[GGA-PBEsol] hexagonal Mg-Zn-Ga compound Mg14ZnGa (P-6m2), neutral Mg vacancy (next to 12 Mg), relative to the pure elements, supercell of 48 atoms (remark: doubtful): energy of formation = 0.7 eV
[r²SCAN] tetragonal La-Rh-Au compound La2Rh2Au (P4/mbm), neutral La on the Au site, relative to the pure elements, supercell of 30 atoms: energy of formation = 0.8 eV
[GGA-PBEsol] tetragonal potassium sodium cadmium fluoride (K2NaCdF6) (I4/m), neutral F vacancy (4-fold site), relative to the pure elements, supercell of 30 atoms: energy of formation = 0.5 eV
[HSE] tetragonal yttrium scandium indium nitride (Y2Sc3In3N8) (P-4m2), neutral Y on the In site (site 3 of 3), relative to the pure elements, supercell of 32 atoms: energy of formation = -4.3 eV
[vdW-DF2] orthorhombic Pt-Ni-Cu compound Pt2NiCu5 (Pbam), neutral Ni vacancy, relative to the pure elements, supercell of 32 atoms (remark: doubtful: it includes the strain energy of another functional's geometry): energy of formation = 0.0 eV
[GGA-PBEsol] LaRh2B2N (I4/mmm), neutral Rh vacancy, 30-atom cell, from the pure elements: energy of formation = 3.1 eV
[BEEF-vdW] tetragonal C1 Ge13 (I-4m2), neutral Ge vacancy (site 6 of 7), 28-site supercell, μ_C at the C-rich limit (remark: doubtful: it includes the strain energy of another functional's geometry): energy of formation = 1.9 eV
[r²SCAN] trigonal hafnium zirconium tantalum sulfide (Hf2Zr2TaS10) (P-3m1), neutral S vacancy (site 5 of 5), relative to the pure elements, supercell of 45 atoms (remark: doubtful: it includes the strain energy of another functional's geometry): energy of formation = 4.3 eV
[r²SCAN] La6ZrO12 (R-3), neutral Cu interstitial, 38-atom cell, from the pure elements: energy of formation = -2.8 eV
[r²SCAN] monoclinic magnesium cadmium zinc sulfide (MgCd2Zn4S7) (Cm), neutral S vacancy (site 3 of 7), relative to the pure elements, supercell of 28 atoms: energy of formation = 3.2 eV
[GGA-PBEsol] tetragonal Mg-Zr-In compound MgZr9In2 (P4/mmm), neutral H interstitial defect, relative to the pure elements, supercell of 24 atoms: energy of formation = -0.9 eV
[DFT-LDA] tetragonal cesium zinc fluoride (Cs2ZnF5) (P4/mmm), neutral F vacancy (5-fold site), relative to the pure elements, supercell of 32 atoms: energy of formation = 0.8 eV
[rMS-RPBEl] orthorhombic Cu1 S4 Sb1 Sn1 (Imma), neutral H interstitial defect, relative to the pure elements, supercell of 28 atoms (remark: doubtful: it includes the strain energy of another functional's geometry): energy of formation = 0.6 eV
[r2SCAN+rVV10] monoclinic C3 N3 Nb2 Zr4 (C2/m), neutral Nb vacancy, relative to the pure elements, supercell of 36 atoms (remark: doubtful: it includes the strain energy of another functional's geometry): energy of formation = 4.1 eV
[LAK] LiCd2GaS4 (I-42m), neutral Li vacancy, 32-atom cell, from the pure elements (remark: doubtful: it includes the strain energy of another functional's geometry): energy of formation = 4.1 eV
[BLYP] monoclinic Sr-Mg-Cu compound SrMg3Cu (P21/m), neutral Cu vacancy, relative to the pure elements, supercell of 60 atoms (remark: doubtful: it includes the strain energy of another functional's geometry): energy of formation = 0.6 eV